First-principles data

Na2AgMoCl6 [P-31c]; r2SCAN+rVV10; volume: 24 A^3/atom
TiTaW3Cd [P4/nmm, no. 129]; r2SCAN; E_form: -0.1 eV/atom
ScNb3O6 (0001) [P6_322, no. 182]; r2SCAN; surface energy per unit area: 1.6 J/m²
Na2GeO3 [Cmc21]; r2SCAN; G: 30 GPa; E-modulus: 78 GPa
Ag4Zn4Sn3O12 [R3m]; HSE06; calculated band gap in the presence of spin-orbit coupling: 1.76 eV; density: 6.48 g cm⁻³; E_hull (compound itself excluded from the hull): 54 meV atom⁻¹
Sr3Y8PdF32 [Cm, no. 8]; r2SCAN; bulk modulus B_0: 67 GPa
Ca2AlTaO6 [P21/c]; r2SCAN; density: 5.77 g cm⁻³; E_hull (compound itself excluded from the hull): -31 meV atom⁻¹; cohesive energy (E_coh): 6.64 eV/atom
Hg2(HF)(OH)2F2 [P2_1, no. 4]; r2SCAN+rVV10; volume: 12 A^3/atom
Sc2Co3Ga [P6_3/mmc, no. 194]; r2SCAN; E_form: -0.4 eV/atom
LuCu16B15S32 (101) [P-4, no. 81]; r2SCAN (remark: perhaps lowered by a distortion); surface energy per unit area: 0.4 J/m²
SrIrPb2 [Cmcm, no. 63]; rev-vdW-DF2; net magnetization: 0.0 μB per atom
Ba3GeNb32O56 [Pm, no. 6]; HSE06; calculated electronic band gap: 0.9 eV
Y2AlO4Cl [Pbcm, no. 57]; HSE06; calculated electronic band gap: 6.1 eV
IrSiP3 [Pc, no. 7]; r2SCAN; net magnetization: 0.0 μB per atom
In11(CN2)3N9 [P31m, no. 157]; HSE06; calculated E_g^dir: 1.40 eV
MgV10Cu7 [Amm2]; r2SCAN; G: 56 GPa; E-modulus: 148 GPa